Calculated properties

| Crystal | Space group | Case | Theory | Electronic DOS in a window of about ±0.4 eV centered on the Fermi energy [states/eV per atom] | Spin polarisation near the Fermi level [%] | Largest atomic spin magnetic moment [μB] |
|---|---|---|---|---|---|---|
| Ba₂FeTeO₆ | P4/mmm | P4/mmm ordering, 33% unlike pairs | BLYP+U | 0.097 | 14.79 | 4.169 |